compound, symmetry, system, theory, remark, result
lutetium oxyselenide, P63/mmc, "(11-20) slab, 3.7 Å film", r2SCAN, -, IP 6.05 eV
Ag5Al7, P2/m, "neutral Ag vacancy (next to 6 Ag and 6 Al), 24-atom cell", HSE06, -, average DOS within approximately ±0.4 eV of the Fermi level 0.312 states/eV per atom
Mg2SnSiN4, I-42m, "In substituting for Si, 1 in 5", r2SCAN, -, energy of substitution 5.22 eV
Ca1 Cu2 S4 Si1, I-42m, "neutral argon interstitial defect, 32-atom cell, from the pure elements", r2SCAN, -, E_f 3.11 eV
Heusler ZrNi2Ga, Fm-3m, "(110) slab, 6.4 Å film", rev-vdW-DF2, -, work function 4.03 eV
Al4 As1 In2 N5, P3m1, "neutral missing indium atom (site 1 of 2), 48-atom cell, from the pure elements", r2SCAN+D4, doubtful, E_f 3.63 eV
KHS, R3m, "(11-20) surface, 9.8 Å film", r2SCAN, -, theoretical band gap E_g 3.73 eV
Co1 Mo2 Ni1, I4/mmm, "neutral missing molybdenum atom, 32-atom cell, from the pure elements", r2SCAN, -, E_f 2.46 eV
N6 Nb1 Ti4 Zr1, P3m1, -, GAM, -, average DOS within approximately ±0.4 eV of the Fermi level 0.434 states/eV per atom
Al8 Co3 Cu2, Cmmm, "(110) slab, 13.1 Å film", r2SCAN, -, average DOS within approximately ±0.2 eV of the Fermi level 0.403 states/eV per atom
ordered Pb2CdSe1.5Te1.5, Cm, -, HSE06, -, theoretical maximum gap around the Fermi energy 0.874 eV; theoretical HOMO-LUMO gap 0.874 eV
Co1 Cr8, C2/m, -, r2SCAN, -, cell volume per atom 11.3 Å³ per atom